Compound	Symmetry	Case	Functional	Result	expt.
quartz-type GeO2	-	(0001)-oriented surface, 9.6 Å film	PBEsol	calculated band gap 3.45 eV	bulk GeO2 (hexagonal, quartz type, P3121): band gap 6.6 eV
CNZr2	P4/mmm	(110)-oriented surface, 6.9 Å film	PBEsol	work function 2.99 eV	-